compound, space group, system, theory, remark, result
Au2InBi2, P63/mmc, at 4 GPa, MS-B86bl, -, DOS near EF (about ±0.2 eV) 0.318 states/eV per atom
Hf-Ru-Rh compound Hf₆RuRh, I4/mmm, -, HSE06, -, mean atomic volume 20 A^3/atom
Y-Tl-Sn compound Y₁₂TlSn₃, P4/mmm, -, SevenNet-0 (machine-learned potential), -, G_Hill 8.16 GPa; Hill-averaged Young's modulus 23.16 GPa; C11 52.48 GPa; C12 46.58 GPa; C13 45.36 GPa; C33 53.50 GPa
Ge1 N2 Sc3, P6₃/mmc, P = 6 GPa, r2SCAN, -, DOS near EF (about ±0.4 eV) 0.188 states/eV per atom
Co3Ni, R-3m, -, MEAM (force field), -, lowest q = 0 optical phonon frequency ν_opt (minus sign if imaginary) 110.7 1/cm
TlInSe (thallium indium selenide), C2/m, "(001) in-plane biaxial strain of +1.5%, no out-of-plane cell relaxation", TM, -, DOS near EF (about ±0.2 eV) 0.182 states/eV per atom
Br6 Ca6 O2 S1, P-31m, constrained to the Ca₆SO₂Cl₆ lattice, r2SCAN+D3(BJ)-ATM, -, calculated Eg^dir 3.986 eV
CdSr2RhO5, Immm, "-2.25% biaxial strain in the (001) plane, other dimensions held", PBEsol, -, DOS near EF (about ±0.2 eV) 0.232 states/eV per atom; ΔE vs. the undeformed cell 14.10 meV atom⁻¹; direction-averaged in-plane stress σip (positive for tension) -7.313 GPa
Ti-Rh compound Ti₅Rh₃, Im-3m, -, HSE06, -, VRH Poisson's ratio 0.420; longitudinal sound speed in the polycrystalline material 5.472 km/s; vt (polycrystal) 2.027 km/s; ΘD (elastic) 279.2 K
Ag-Cu-In compound Ag₂CuIn₂, C2/m, -, r2SCAN, -, mean atomic volume 19 A^3/atom
ordered Mg₀.₂₅Hg₀.₇₅S, R3m, under biaxial strain of +4.5% in the (11-20) plane, HSE06, -, calculated Eg^dir 0.650 eV
CuPt-ordered In₀.₅Ga₀.₅Sb, R3m, -, PBEsol, -, relative total energy (R-3m phase taken as zero) -99.19 meV atom⁻¹
Ni-Pt-Cu compound Ni₃Pt₄Cu, P4/mmm, +1% axial strain in the [001] direction, PBEsol, -, average transverse strain -0.353 %
Hf3Br2Cl4, P3m1, "-2.25% biaxial strain in the (0001) plane, other dimensions held", r2SCAN+D3(BJ), doubtful: two programs disagree under rev-vdW-DF2, ΔE vs. the undeformed cell 14.46 meV atom⁻¹
ordered Sn₀.₂₅Ge₀.₅Si₀.₂₅O₂, Cmmm, +1.6% axial strain in the [010] direction, PBEsol, -, mean atomic volume 10 A^3/atom
WV3C2N2, P-6m2, -, rMGGAC, "doubtful: the run may have ended in a false, metastable or unconverged electronic or spin state", DOS near EF (about ±0.2 eV) 0.558 states/eV per atom; spin polarization ratio near the Fermi energy -40.90 %; largest local spin magnetic moment μ_spin 0.404 Bohr magnetons